First-principles data

At the optB88-vdW//rev-vdW-DF2 level, Pt(CO) on the silicon-terminated PtSi(011) surface, Miller index referred to axes b < a < c (remark: the same calculation in rev-vdW-DF2 missed its lab check) shows a reaction energy to form it from solid platinum and gaseous CH4, H2O and H2 of 1.12 eV.
At the HSE06 ΔSCF level, an O atom (bonded to 3 Al at 1.80 to 1.91 Å; 1.9 Å from the defect's centre; 5.2 Å into the amorphous Al2O3 from the interface) at an O vacancy with added 2 F (charge 0; 5.6 Å into the amorphous Al2O3 from the interface) in a stack of amorphous Al2O3 on an amorphous InGaZnO4 substrate (remark: atoms' shifts narrowly missed their lab check; one small model of the interface; the band offset between the layers probably has the wrong sign) shows an oxygen 1s binding energy minus its average over the interior of the amorphous InGaZnO4 lacking the defect of 1.13 eV.
At the ωB97M-V//r2SCAN+rVV10 level, the reaction N-[C3H7Cl2Si]* + HfCp(NMe2)3 → N-Hf(C5H5)(NMe2)2* + [C3H7Cl2Si]NMe2 (HfCp(NMe2)3 = (cyclopentadienyl)tris(dimethylamido)hafnium) at a full inhibitor layer of trichloro(propyl)silane (bound by Si(nPr)Cl3 + H* → SiC3H7Cl2* + HCl; 2.6 per nm²), less one molecule per cell, on amorphous Si3N4 with surface densities of 4.3 NH2 and 4.3 NH per nm² (1.16 nm² supercell) (remark: not checked against measurements; from a constrained structure, not a true saddle; its edge-sharing tetrahedra may be unusually reactive; one patch of a glass that a learned potential made; the slab has a lower form) shows a ΔETS (vs. separated reactants) of 2.70 eV and a reaction barrier from the adsorbed state of 3.53 eV.
At the transition-state theory on ωB97M-V//r2SCAN+rVV10 level, the reaction O-H* + Ru(tmm)(CO)3 → O-Ru(CO)3(tmm·H)* (Ru(tmm)(CO)3 = tricarbonyl(trimethylenemethane)ruthenium) at a full inhibitor layer of butyltrihydroxysilane (bound by Si(nBu)(OH)3 + H* → SiC4H11O2* + H2O; 2.8 per nm²), less one molecule per cell, on amorphous SiO2 surface with an OH density of 4.1 nm⁻² (10 Pa gas pressure, 1.45 nm² cell) (remark: not checked against measurements; one patch of a glass that a learned potential made; the product can fall back, so it assumes a further step that takes 1 s; the slab has a lower form; with estimated vibrations) shows a common logarithm of the net per-site reaction rate in s⁻¹ at 150 °C, competition from other reactions ignored of -5.6, a common logarithm of the net per-site reaction rate in s⁻¹ at 250 °C, competition from other reactions ignored of -7.3 and a common logarithm of the net per-site reaction rate in s⁻¹ at 350 °C, competition from other reactions ignored of -8.4.
At the PBEsol on rescaled r2SCAN geometries level, a free-standing 1.22 nm thick (11-20) film of Ru [P63/mmc] (9 atomic layers) (remark: this method missed its lab check on elements' work functions) shows a work function of 4.52 eV.
At the ωB97M-V//ωB97X-D3(BJ) level, gaseous Ru(O2CH)3 (name: tris(formato)ruthenium) shows an energy change on structural relaxation of the cation after vertical ionization of -0.27 eV and an energy of the relaxed anion relative to the anion at the neutral geometry of -0.32 eV.
At the PBEsol on HSE06 geometries level, O on N's site next to a vacancy of Al in wurtzite AlN [P63mc] (charge 0, spin 1, about Cs symmetry, nucleus: Al with 4 N at 1.83 to 1.92 Å, 4.54 Å from the atom with the most spin) (remark: the isotropic part lacks core polarization) shows an isotropic component of the aluminum-27 hyperfine interaction of -5.81 MHz and a b(²⁷Al) = (A∥ − A_iso)/2 of 0.57 MHz.
At the r2SCAN-D4//ωB97X-D3(BJ) level, the gas-phase ion-pair formation e⁻ + AlCpCl → AlCl⁺ + Cp⁻ + e⁻ (remark: not checked against measurements) shows a thermochemical onset at 0 K of 9.11 eV.
At the ωB97M-V/SMD//B3LYP-D4 level, the aqueous oxidation of the Si-Si bond of SiH2-SiH2 in the ring SiH2(SiH2)3 (a cluster model of amorphous silicon) by peracetic acid (3 additional H2O treated explicitly, etchant at 1 mol dm⁻³, oxidation in one elementary step as an alternative to the lowest route found) (remark: this method missed its lab check) shows a ΔG‡(25 °C, largest rise from reactants or any earlier minimum) of 93.6 kJ/mol.
According to r2SCAN, an O atom (bonded to 2 Ga and 1 Zn; 3.79 Å from the defect) at an O vacancy (charge 0; the missing O was bonded to 1 In, 1 Ga and 1 Zn; nearest metals Ga at 1.7 Å, In at 1.8 Å, Zn at 2.5 Å, Zn at 3.3 Å and Zn at 3.5 Å) in amorphous In-Ga-Zn oxide (In:Ga:Zn = 1:3:6) (remark: not checked against measurements; a learned potential made the glass; with the core hole its sign may differ) has an initial-state oxygen 1s core-electron binding energy minus its mean value in the film without defects of -0.25 eV and a ΔEB(O 1s, initial state) with respect to the same site in the defect-free cell of -0.02 eV.
At the r2SCAN level, an adatom of silicon on the CrB-type LuSi(001) surface terminated by both Lu and Si atoms (bulk-truncated surface) (remark: not checked against measurements; this ideal face wouldn't be stable in equilibrium) shows an effective attempt frequency ν* (Vineyard) for migration along [100] of 40 THz and a magnitude of the imaginary mode frequency at the saddle point for the hop along [100] of 3.0 THz.
At the ωB97M-V/SMD//B3LYP-D4 with 12 explicit outer waters and a learned potential's vibrations level, the aqueous conversion of [Sb(NH2OH)(OH)3] (seesaw, singlet, ligand bound by 1 amine N, protonated at O on N) to [Sb(NH2O)(OH)2] (trigonal pyramidal, singlet, ligand bound by 1 O on N) (balanced by liquid water; ligand, in any protonation state: hydroxylamine) (remark: not checked against measurements; unsure by about 10 kJ/mol) shows a ΔG° at 25 °C of 14.0 kJ/mol.
According to r2SCAN, 3C-SiC (F-43m) with Ge on 0.926% of the C sites (4.5×10²⁰ cm⁻³) (periodic array of neutral dopants, at the undoped r2SCAN lattice, no spin-orbit coupling) (remark: not checked against measurements; the valence band edge is ill-defined) has a computed center of gravity of the in-gap impurity band relative to the valence-band maximum of 0.21 eV, a computed lower edge of the impurity band (IB) in the bandgap relative to EV of 0.14 eV, a computed upper edge of the in-gap impurity band relative to the VBM of 0.30 eV, an occupancy of the in-gap impurity band of 100 %, a Ge character of the in-gap impurity band of 22 % and a contribution of the atoms neighboring Ge to the in-gap impurity band of 16 %.
At the PBEsol + Boltzmann transport with a constant mean free path level, Mg2TiIr5B2 [P4/mbm] (geometry optimized at the r²SCAN level) (remark: not checked against measurements) shows an orbital contribution to the transverse MR ratio (3-axis avg., B·λ = 100 T·nm) of 2.8 %, an orbital contribution to the transverse MR ratio (3-axis avg., B·λ = 1000 T·nm) of 58 %, a longitudinal orbital MR (three-axis average, field × mean free path = 100 T nm) of 1.1 % and a longitudinal orbital MR (three-axis average, field × mean free path = 1000 T nm) of 20 %.
According to ωB97M-V//ωB97X-D3(BJ), gaseous Ru(chd)(CO) (name: carbonyl(1,3-cyclohexadiene)ruthenium) has an energy change on structural relaxation of the cation after vertical ionization of -0.77 eV and an energy of the relaxed anion relative to the anion at the neutral geometry of -0.16 eV.
At the HSE06 level, wz-ZnO with Sn and compensating vacancies on 4.17% and 4.17% of the cation lattice sites, respectively (no applied stress, one SQS realization with cell contents Zn44Sn2O48, uniformly poled (one domain)) (remark: not checked against measurements) shows an elastic stiffness C11 of 187 GPa, an elastic stiffness C12 of 106 GPa, an elastic stiffness C13 of 84 GPa, an elastic stiffness C33 of 143 GPa and an elastic stiffness C44 of 41 GPa.
According to B3LYP-D4/C-PCM with 12 explicit outer waters, C6H5NO2 (solvent: water) (singlet, protonated at ring N; ligand, in any protonation state: picolinate) has an average number of hydrogen bonds donated to outer-sphere water molecules of 1 and an average hydrogen-bond number ⟨NHB⟩ (donor: outer waters, acceptor: solute) of 3.3.
According to rev-vdW-DF2, NH3 adsorbed on bare Ta(110) (coverage 0.81 per nm², intact) (remark: the same calculation in r2SCAN+rVV10 missed its lab check) has an energy of adsorption, negative when adsorption is favorable of -1.07 eV.
At the r2SCAN-D4//ωB97X-D3(BJ) level, the gas-phase dissociative electron attachment e⁻ + Zr(OMe)3(SMe) → Zr(OMe)3⁻ + SMe (remark: not checked against measurements) shows a thermochemical onset at 0 K of 3.38 eV.
According to HISS + one-dimensional multiphonon theory with HSE06 coupling, V_{Al} in sapphire (Al2O3) (spin magnetic moments of 2 and 1 μB in charge states -1 and -2, respectively, metastable in charge state -1) (remark: from an extrapolated curve; near or past the s-wave limit, so it only shows fast capture; such values missed their lab check badly, and real capture can be far faster) has a direct multiphonon hole capture cross-section at 300 K, charge state -2 of 3.8e-14 cm².
According to r2SCAN-D4//ωB97X-D3(BJ), electron-impact dissociative attachment of SnH3(SH) gas forming SnH2(SH) and H⁻ (remark: not checked against measurements) has a thermochemical onset at 0 K of 2.28 eV.
At the PBEsol on r2SCAN+rVV10 geometries level, CaTiO3 perovskite ((001)-oriented film under -1% biaxial strain, space group Pm, pseudocubic axes with a ≤ b) (remark: not checked against measurements) shows an average calcium Born charge along a of 2.41 e, a bb component of the Born effective charge tensor averaged over Ca sites of 2.44 e, a mean Born effective charge Z*cc of Ca of 2.47 e, an average titanium Born charge along a of 7.01 e, a bb component of the Born effective charge tensor averaged over Ti sites of 6.98 e and a mean Born effective charge Z*cc of Ti of 6.70 e.
According to PBEsol, an anatase cell of 8 TiO2 units with 1 La and 1 Ta occupying Ti positions (lowest-energy configuration found, zero stress, space group P1, axes of the ideal anatase cell with a ≤ b) (remark: not checked against measurements) has a length of lattice vector a of 3.781 Å, a b of 3.830 Å, a lattice constant c of 10.412 Å, a V per formula unit of 37.69 Å^3 and a maximum deviation of the cell angles from 90° of 0.8 deg.
According to r2SCAN+rVV10, the clean Cu(111) surface after uptake of 18.2 H atoms/nm² (0.66 nm² surface cell) (remark: from a provisional projection) has a mean ICOHP of the intact Cu–Cu back bonds before modification, for surface Cu bonded to 3 H of the added atoms of -0.86 eV and a final-state average ICOHP of the unbroken back bonds to Cu of surface Cu atoms having 3 added H neighbours of -0.67 eV.
According to r2SCAN, a Ga atom (with a share of the trapped electrons; neighbours O at 1.90, 1.90 and 1.91 Å; nearest metal In at 2.68 Å; 1.75 Å from the defect) at an O vacancy holding one H (charge -1; as H on metal; the missing O was bonded to 1 In and 2 Ga; nearest metals In at 1.6 Å, Ga at 1.7 Å, Ga at 2.0 Å, Zn at 3.4 Å and In at 3.8 Å) in amorphous In-Ga-Zn-O (In:Ga:Zn = 1:2:1) (remark: a learned potential made the glass; metals trap two of the electrons, and in HSE06 such forms are almost never as stable as charge +1) has a change in s-orbital occupation in the atomic sphere relative to the same atom in the defect-free structure of 0.08.
At the r2SCAN+rVV10 level, monolayer WS2 on a polar monolayer of α-In2Se3-type Al2Se3 (2×2 on √3×√3 cells, rotated by 30°, the polar layer strained to fit, the polar layer's dipole towards WS2, which lies on its fourfold side) (remark: not checked against measurements) shows a valence band maximum relative to the vacuum above (at 0.29 of the way from Γ to K in the supercell's folded zone) of -4.716 eV, a contribution of layer 1 from the bottom to the valence band maximum of 100 %, a contribution of layer 2 from the bottom to the valence band maximum of 0.00 %, a conduction band minimum relative to the vacuum above (at K in the supercell's folded zone) of -3.988 eV, a contribution of layer 1 from the bottom to the conduction band minimum of 0.00 % and a contribution of layer 2 from the bottom to the conduction band minimum of 100 %.
According to ωB97M-V//ωB97X-D3(BJ), gaseous SBr2 (name: sulfur dibromide) has a S 3p character of the orbital vacated on vertical ionization of 58 %, a Br 4p character of the orbital vacated on vertical ionization of 41 % and an rms radius of the hole orbital for vertical ionization of 1.8 Å.
According to harmonic transition-state theory on optB88-vdW//rev-vdW-DF2, the reaction Al(N(CH3)2)Cl2* → Al(N(CH3)2)Cl* + Cl* on Al-terminated Al3Ta(110) (remark: the same calculation in rev-vdW-DF2 missed its lab check on barriers) has a log₁₀ of the forward rate constant kf (s⁻¹) at 200 °C of 7.9, a log₁₀ of the forward rate constant kf (s⁻¹) at 300 °C of 8.8, a log₁₀ of the forward rate constant kf (s⁻¹) at 400 °C of 9.4, a base-10 logarithm of the per-site reverse rate constant in s⁻¹ at 300 °C and unit coverages of 12.7 and a reactive sticking coefficient at 300 °C (log10) of 0.0.
According to r2SCAN on PBEsol geometries, N atoms randomly occupying interstitial sites in IrAl [Pm-3m] (2.8 per 100 host lattice sites, initially placed at the site picked by a machine-learned interatomic potential) (remark: the interstitials may not be on their most stable site; many interstitials left their starting site) has an approximate Ir share of the projected DOS at the Fermi level of 97 %, an approximate Al share of the projected DOS at the Fermi level of 1 % and an approximate N share of the projected DOS at the Fermi level of 1 %.
At the rev-vdW-DF2 level, the band of the Si-H stretch of SiH bonded to three Si (one mode per cell) at the reacting site after the step SiH3CH3(g) → SiH2CH3* + H* (at the two atoms of one dimer (bare Si and bare Si)) on Si(001)-2×1 surface without adsorbates (cell area 2.4 nm²) (remark: the product may have lower forms) shows a harmonic vibrational frequency of 2072 cm⁻¹.
According to r2SCAN+rVV10//rev-vdW-DF2, the reaction of adsorbed Mo(CH2CHCH2) with adsorbed H to give adsorbed Mo and adsorbed CH3CHCH2 on the (321) surface of molybdenum (remark: the same calculation in rev-vdW-DF2 missed its lab check; the saddle is only one stage's, and another may be higher; DFT didn't follow the whole path) has a reaction barrier referenced to the separately adsorbed reactants of 1.35 eV.
At the harmonic transition-state theory on r2SCAN+rVV10//rev-vdW-DF2 level, the reaction SiH3* → SiH2* + H* on Sc/Si-terminated ScSi(010) (axes c < a < b) (remark: the same calculation in rev-vdW-DF2 missed its lab check on barriers; the program warned about an electronic state) shows a base-10 logarithm of the per-site reverse rate constant in s⁻¹ at 300 °C and unit coverages of 8.9.